1. AlGa3P4 (space group P-1), neutral Al vacancy, supercell size: 32 atoms: LDA (remark: doubtful: the moment doesn't fit the electron count, so bands are partly filled on this k-mesh) net spin moment of the cell 0.534 μB, largest spin moment on one atom 0.058 μB
2. Bi3SbSTe5 (space group Cm), neutral Bi on the Te site (site 2 of 5), supercell size: 30 atoms: r2SCAN+D3(BJ) (remark: doubtful: the moment doesn't fit the electron count, so bands are partly filled on this k-mesh) net spin moment of the cell 0.775 μB, largest spin moment on one atom 0.158 μB
3. Zn7SeTe6 (space group R3m), Sb-on-Te substitution (site 4 of 6), 1 out of 18: GGA-PBEsol (remark: doubtful) net spin moment of the cell 0.248 μB, largest spin moment on one atom 0.032 μB
4. Zn4Mg3S5Se2 (space group R3m), Sb-on-Se substitution (next to 4 Mg), 1 out of 6: r2SCAN+D3(BJ)-ATM net spin moment of the cell 1 μB, largest spin moment on one atom 0.348 μB
5. OsBaTeO6 (space group P312), neutral Ba self-interstitial, supercell size: 27 atoms: MVS net spin moment of the cell 4 μB, largest spin moment on one atom 1.487 μB
6. CrCdF6 (space group R-3), Ag-on-Cd substitution, 1 out of 4: GGA-PBEsol net spin moment of the cell 7 μB, largest spin moment on one atom 1.663 μB
7. In3GaP4 (space group I212121), neutral P-on-In antisite (site 2 of 3), 32-atom cell: PBEsol+D3(BJ) (remark: doubtful) net spin moment of the cell 0.002 μB
8. K2FeCuC6N6 (space group P-1), neutral N vacancy (site 3 of 3), 32-atom cell: GGA-PBEsol net spin moment of the cell 1 μB, largest spin moment on one atom 0.488 μB